Computed values

Q: What does LAK on r2SCAN geometries give for an In atom (bonded to 7 O at 2.21 to 2.36 Å) in amorphous In-Zn oxide (In:Zn = 1:1) (defect-free, quenched sample 7) (remark: such values missed their lab check, which had only other elements; a learned potential made the glass)?
A: The ¹¹⁵In NQCC (C_Q) is 125 MHz.

Task: estimate the PBEsol on HSE06 geometries result for Mg on Al's site next to N on O's site in α-Al2O3 [R-3c] (charge +3, spin 1/2, about C1 symmetry, nucleus: O with 3 Al at 1.83 to 1.90 Å and 1 Mg at 1.89 Å, 2.68 Å from the atom with the most spin).
Answer: isotropic ¹⁷O hyperfine constant A_iso -1.94 MHz, ¹⁷O anisotropic hfi parameter (A∥ − a)/2 -2.70 MHz, ¹⁷O NQCC -2.12 MHz and atomic spin population (Voronoi partitioning) 0.015 electrons

Task: estimate the r2SCAN meta-GGA result for the S–Sn complex (SO–SnHf) in monoclinic hafnium(IV) oxide [P21/c] (charge 0, on the O site with 3 Hf at 2.04 to 2.14 Å, atom: S with 1 Sn at 2.31 Å, 4 Hf at 2.43 to 3.12 Å and 6 O at 2.69 to 2.89 Å, part of the defect).
Answer: ground-state q_Bader(S) -1.00 e

Task: estimate the rev-vdW-DF2 result for the elementary step CH3C(CH)NC(CH2)NC(CH2)CH2* → CH3C(C)NC(CH2)NC(CH2)CH2* + H* on the Al/Cu-terminated η2-CuAl(001) surface, with cell axes ordered b < c < a (remark: this method missed its lab check).
Answer: energy barrier for the surface reaction from the adsorbed initial state 1.39 eV

Task: estimate the B3LYP-D4/C-PCM result for aqueous-phase scission of the silicon–oxygen bond in Si(OH)3-OSi(OH)3 (a molecular model for SiO2) by H3PO4 (plus 6 explicit H2O, etchant conc. 1 M, proceeding associatively) (remark: this method missed its lab check).
Answer: Gibbs free energy increase at 25 °C between the two points that define the ωB97M-V barrier 49.4 kJ mol⁻¹

Task: estimate the r2SCAN+rVV10 on rev-vdW-DF2 geometries result for an ordered monolayer of the thiol C18H38S (R-SH → RS* + ½ H2, R = octadecyl) on unmodified RuAl (110) surface (remark: not checked against measurements; r2SCAN+rVV10's magnetism here may be an artefact; a small difference, which magnifies errors).
Answer: ΔE_rxn per additional molecule for a coverage change from 3.19 to 3.99 nm⁻² (exothermic if negative) -4.0 eV and ΔE_rxn per additional molecule for a coverage change from 3.99 to 5.32 nm⁻² (exothermic if negative) -2.8 eV

Q: What does rev-vdW-DF2 give for the band of the torsion of OH bonded to Si (mixed with the rock of CH3 bonded to C; the higher in wavenumber of 2 such; one mode per cell) at the reacting site after the step O-H* + SiMe3(NEt2) → O-SiMe2(NEt2)* + CH4 on α-cristobalite SiO2(101) surface with 4.9 single silanol groups per nm² (cell covering 1.6 square nanometres) (remark: not checked against measurements; the product may have lower forms)?
A: The infrared intensity I⊥ (per cell, field perpendicular to the surface plane) is 14 km/mol.

Q: What does r2SCAN meta-GGA give for the bound B–vacancy pair, with the vacancy on the N site, in tantalum heminitride [P-31m] (minimum-energy V_N site, B neighbors: 6 Ta)?
A: The q_Bader(B) is -1.75 e and the Bader atomic volume of boron is 11.0 Å3.

Q: What does ωB97M-V/SMD//B3LYP-D4 give for the second intermediate in the aqueous cleavage of the Si-H bond of SiH2(NH2)-H (a cluster model of hydrogen-rich nitride or polysilazane) by HF (3 further explicit waters, etchant at 1 mol/L, associative path; at this point: adduct)?
A: The Wiberg bond order between the central Si and the leaving H is 0.84, the IAO partial charge of the central Si is 1.01 e and the IAO partial charge of the leaving hydrogen atom is -0.25 e.

Q: What does r2SCAN+rVV10 give for the reaction Se-Se + HBr → Se-Br + H-Se of one molecule with one Se-Se bond in glassy GeSe2 (at one 2.36 Å bond picked as typical, with the attacked Se bonded to 1 Ge and 1 Se, and the leaving Se to 1 Se and 1 Ge at an angle of 101° to the bond, at the transition state) (remark: a learned potential made the glass; other bonds change too)?
A: The Bader effective charge of the Se being attacked is -0.12 e, the atoms-in-molecules (AIM) net charge of the leaving selenium is -0.27 e, the partial charge (Bader) on the molecule's Br is -0.51 e and the Bader effective charge of the H atom that undergoes transfer is 0.08 e.

Task: estimate the HISS result for the S–F complex (S_Ge–F_i) in alpha-germanium (total magnetic moment 1 μB for q = 0 and 0 μB for q = -1) (remark: one charge is never the lowest (negative U); it has rearranged away from the named sites; one vibration describes it poorly; from an extrapolated curve; such barriers missed their lab check, and real ones can be far lower).
Answer: activation barrier for capture of an electron at charge 0, Marcus model 0.04 eV, classical barrier for hole capture at charge state -1 (configuration-coordinate diagram) 0.17 eV and ΔEb for h⁺ capture (Marcus), initial charge state -1 0.08 eV

Q: What does TASK on r2SCAN geometries give for AlN (P63mc) with Ge on 2.78% of the Al sites (1.3×10²¹ cm⁻³) (periodic array of neutral dopants, at the undoped r2SCAN lattice, no spin-orbit coupling) (remark: not checked against measurements)?
A: The calculated mean position of the majority-spin Ge s level in the band gap with respect to the valence band top is 4.20 eV, the calculated onset of the majority-spin Ge s-derived gap state above the VBM is 4.05 eV, the calculated upper edge of the majority-spin germanium s level in the band gap above the valence-band maximum is 4.28 eV, the occupation of the majority-spin Ge s level in the band gap is 100 % and the share on Ge of the majority-spin Ge s level in the gap is 36 %.

Task: estimate the optB88-vdW//rev-vdW-DF2 result for CFO on O-precovered Ru(0001) (9.8 O/nm²) (1.02 nm² of surface per periodic cell) (remark: the same calculation in rev-vdW-DF2 missed its lab check on clean surfaces).
Answer: reaction energy of formation from gaseous H2O, CH4, HF and H2 1.92 eV

Q: What does one-shot HSE06 on r2SCAN+rVV10 orbitals and geometries give for a free-standing (101) film of 12 cation layers cut from polar orthorhombic (Pca21) ZrO2 (polar axis c, with 1 × (OH⁻ added on the positive face and H⁺ added on the negative face) per 37 Å² cell) (remark: not checked against measurements; rough, as the bare film leaves this phase)?
A: The reaction energy relative to the bare film per pair of charges added to the surfaces, with uptake of H2O (negative if favorable) is -1.837 eV.

Task: estimate the r2SCAN+rVV10 + harmonic transition-state theory on rescaled rev-vdW-DF2 geometries and vibrations result for outward diffusion of C at the TiN(100) surface (initial state: most stable subsurface site down to 2.15 Å, final state: most stable surface site, 1.4 C atoms nm⁻²) (remark: not checked against measurements; a host atom moved far off its site).
Answer: log10 k (k in s⁻¹) at 200 °C -0.2, log10 k (k in s⁻¹) at 300 °C 2.2 and log10 k (k in s⁻¹) at 400 °C 3.8

Q: What does PW6B95-D3(BJ)//ωB97X-D3(BJ) give for the gas-phase abstraction Rh(EtCp)(chd) + Br → Rh(cyclo[CH2CHCHCHCHCH])(EtCp) + HBr (chd: 1,3-cyclohexadiene) (remark: the same calculation in ωB97M-V missed its lab check on activation energies; the saddle lies below the separated products)?
A: The enthalpic barrier at 298 K from infinitely separated reactants along the doublet reaction path is -33.6 kJ mol⁻¹.

Task: estimate the PBEsol ΔSCF on r2SCAN geometries result for the Hf–vacancy complex (HfGa–VGa) in monoclinic gallium sesquioxide (charge -2, on the Ga site with 4 O at 1.84 to 1.87 Å, atom: O with 3 Ga at 1.89 to 1.94 Å, 2.0 Å from the defect) (remark: such values missed their lab check).
Answer: ΔEB(O 1s) relative to the same site in the perfect lattice -1.81 eV and O 1s BE shift referenced to the mean over O sites in the pristine host -1.70 eV

Q: What does DD-r2SCAN give for the Si–Ti complex (SiHf–TiHf) in hafnium(IV) silicate [I41/amd] (minimum-energy configuration at every charge state) (remark: the supercell may bias an open shell's anisotropy; not checked against measurements)?
A: The dΔE_f/dε for (001) in-plane biaxial strain (positive in tension), q = -1, εF = 0 at the VBM is 393 meV/%, the lowest slope of formation energy vs. tensile strain among defect orientations, uniaxial stress along [100], charge -1, Fermi level at the valence band maximum is 125 meV/% and the max ∂E_form/∂ε for [100] uniaxial stress, tension positive, maximum taken over orientations, charge state q = -1, εF = VBM is 248 meV/%.

Q: What does HSE06 hybrid DFT give for an O atom (bonded to 2 Si at 1.56 to 1.66 Å with an angle of 168°; 2.4 Å from the defect's centre; 3.2 Å into the amorphous SiO2 from the interface at the Ga face (0001) of GaN) at an O vacancy (charge +2; 2.5 Å into the amorphous SiO2 from the interface at the Ga face (0001) of GaN) in a stack of SiO2 on the polar planes of GaN (remark: one small model of the interface; a bond of the stack has broken; this charge may be bound only by the small cell)?
A: The q_IAO(O) in the ground state is -0.88 e.

Task: estimate the optB88-vdW on rev-vdW-DF2 geometries result for an ordered monolayer of the carboxylic acid C5H10O2 (R-COOH → RCOO* + ½ H2, R = butyl) on bare WC(0001), ending in W (remark: this kind of calculation missed its lab check; at one density or more, a carboxylate has bent over, and binds through its carbon too).
Answer: most stable coverage by energy per molecule (among 3.9, 4.55 and 5.47) 5.47 molecules/nm²

Q: What does HSE06-D3(BJ)//r2SCAN+rVV10 give for the reaction Al(C2H5)2* + F* + C2H6(g) → Al(C2H5)3* + HF(g) at a top Al atom (originally bonded to 6 F) on α-AlF3(01-12) at its sixfold site (1.92 nm² cell) (remark: not checked against measurements; a state may be metastable)?
A: The reaction energy of the ligand uptake step is 3.09 eV.

Task: estimate the r2SCAN+rVV10 result for Cl at the CSL interface of Ru(0001) with two graphene layers (interfacial area of 0.82 nm² per solute, 13:16 surface-cell matching, rotated 13.9°, strains of -1% and -1% applied to the graphene) (remark: the same calculation in r2SCAN missed its lab check; an idealized interface, with no sites tried inside the graphene).
Answer: change in work of separation per solute atom (Rice-Wang model, solute left on the graphene surface, negative for embrittlement) -0.18 eV and ΔW_sep per area, solute on the graphene fracture surface -0.04 J m⁻²

Task: estimate the r2SCAN meta-GGA result for an O vacancy with added H near the interface of amorphous SiO2 on β-Ga2O3(-201) (1.0 Å into the β-Ga2O3 from interface 1) (remark: one site in one model; a nearby site is lower; a lower state of another sort isn't counted; the passivant doesn't stay bonded at the defect; its depth differs with its charge; not checked against measurements).
Answer: passivation reaction energy (negative if exothermic) exchanging atoms with H2 molecules (Fermi level at mid-gap of β-Ga2O3) -1.85 eV

Q: What does RPBE ΔSCF on r2SCAN+rVV10 geometries give for a C atom (bonded to 3 H and C; C-C 1.52 Å; one of 2 alike) of intact adsorbed tBuNH2 on p(2×2)-O/Ir(111) (0.25 ML, fcc hollow) (θ = 0.98 nm⁻²) (remark: not checked against measurements)?
A: The core-level C 1s binding-energy shift (relative to C bonded to 3 H and C in gaseous tBuNH2, after adding the adsorbate-free surface's work function) is -0.42 eV.

Q: What does r2SCAN meta-GGA give for an O atom (bonded to 3 Ga; 3.10 Å from the defect) (the lower in coupling of 2 such) at interstitial H (charge -1; as H on metal; nearest metals Ga at 1.7 Å, Ga at 1.8 Å, Ga at 2.6 Å, Zn at 2.7 Å and In at 3.1 Å) in non-crystalline In–Ga–Zn oxide with [In]:[Ga]:[Zn] = 1:4:1 (remark: such values missed their lab check; a learned potential made the glass; usually not the lowest form at this charge)?
A: The C_Q (e²qQ/h) of ¹⁷O is 5.67 MHz and the asymmetry ηQ of the quadrupole coupling tensor is 0.17.

Q: What does optB88-vdW//rev-vdW-DF2 give for the reaction Ni(CH2CHCH2)(Cp)* → Ni(Cp)* + CH2CHCH2* on Ni-terminated δ-Ni2Si(100) (axes b < a < c) precovered with 13.4 Si per nm² (1.05 nm² of surface per periodic cell) (remark: the same calculation in rev-vdW-DF2 missed its lab check on clean surfaces' barriers; the surface itself rearranges)?
A: The energy barrier for the surface reaction from the adsorbed initial state is 0.10 eV and the saddle-point energy with respect to the gaseous reactant is -2.23 eV.

Q: What does HSE06 hybrid DFT give for the Ta–H complex (Ta_Hf–H_i) in hafnium zirconate [Pc] (polar orthorhombic phase, Hf and Zr in alternate (001) planes, charge -1, spin 1/2, about C1 symmetry, nucleus: Ta with 1 H at 1.82 Å and 7 O at 2.01 to 2.75 Å, part of the defect and with the most spin) (remark: transition-metal guests' couplings missed their lab check; the orbital term is left out, and may be large; the isotropic part lacks core polarization; in a test radical the isotropic part was over 25% off the all-electron value)?
A: The anisotropic hf constant b(¹⁸¹Ta) (defined by A∥ = a + 2b) is 52.4 MHz.

Task: estimate the RPBE on r2SCAN geometries result for a struck Sb lattice atom in diantimony tritelluride (tetradymite, CN = 6 (Te), 140-atom cell, T = 0 K, r2SCAN+rVV10 cell parameters, knock-on direction ≈3° off [000-1] and 49° off the line to a bonded neighbour, straight path missing the Sb atom 4.0 Å ahead by 2.3 Å, E_PKA = 5.76 eV, single trajectory) (remark: not checked against measurements).
Answer: stored energy of the relaxed damage 2.78 eV

Task: estimate the HSE06 hybrid DFT result for Mg-site Ti (TiMg) in B1 magnesium monoxide (charge 0, spin 1, about C2h symmetry, nucleus: Ti with 6 O at 2.14 to 2.19 Å, part of the defect and with the most spin).
Answer: atomic spin population (Voronoi partitioning) 1.679 electrons, Ns↑ − Ns↓ in the atom's PAW sphere 0.009 electrons, PAW-sphere p spin population of the atom 0.011 electrons and d-projected spin magnetization within the atom's PAW sphere 1.590 electrons

Q: What does transition-state theory with Eckart tunneling on ωB97M-V//ωB97X-D3(BJ) give for the gas-phase reaction Ti(OH)3Br + H2O → Ti(OH)4 + HBr (remark: this method missed its lab check on rates)?
A: The log10(k∞/cm³ molecule⁻¹ s⁻¹) at 100 °C is -16.4, the log10(k∞/cm³ molecule⁻¹ s⁻¹) at 200 °C is -15.9, the log10(k∞/cm³ molecule⁻¹ s⁻¹) at 300 °C is -15.5 and the log10(k∞/cm³ molecule⁻¹ s⁻¹) at 400 °C is -15.2.

Q: What does rev-vdW-DF2 give for HCOOH adsorbed on Rh(211) with a precoverage of 9.4 CO nm⁻² (1.07 nm² of surface per periodic cell) (remark: this method missed its lab check on clean surfaces)?
A: The energy of adsorption (negative = exothermic) is -0.75 eV and the change in adsorbate binding energy from the clean surface (positive = weakened, negative = strengthened) is 0.24 eV.

Task: estimate the r2SCAN-D4//ωB97X-D3(BJ) result for the gas-phase dissociative electron attachment e⁻ + Si(OMe)3(acac) → Si(OMe)2(acac) + OCH3⁻ (acac: acetylacetonato) (remark: not checked against measurements).
Answer: minimum energy thermochemically required for the reaction at 0 K 1.38 eV